crystal & space group & theory & result \\
\hline
YSi2N3 & No. 46 & DFT-r2SCAN & crystal density 4.07 g/cm³; formation energy with respect to competing phases 76 meV per atom; cohesive energy E_c 6.01 eV/atom \\
TlBiO4 & Fdd2 & DFT-r2SCAN & crystal density 9.31 g/cm³; cohesive energy E_c 3.43 eV/atom; D(E_F) 0.15 per eV per atom \\